the gas-phase reaction Hf(NCO)4 → Hf(NCO)3 + NCO
functional: a collision-limit estimate on CCSD(T)//PBE0-D3(BJ)
remark: not checked against measurements
log10 of an upper bound on the high-pressure rate constant in s⁻¹ at 200 °C: -39.1
log10 of an upper bound on the high-pressure rate constant in s⁻¹ at 300 °C: -28.9
log10 of an upper bound on the high-pressure rate constant in s⁻¹ at 400 °C: -21.7

β-Si3N4(0001) (6.0 OH/nm², 6.0 NH/nm²), ordered monolayer of the aminosilane C10H17NSi (O-H* + R-SiMe2(NMe2) → O-SiMe2R* + HNMe2, R = phenyl), 1-molecule cell, 2 molecules/nm²
functional: r²SCAN+rVV10 on rev-vdW-DF2 geometries
remark: this kind of calculation missed its lab check; such changes were mostly too negative
change in work function after coating, taken as the vacuum-level step with band bending neglected: -1.11 eV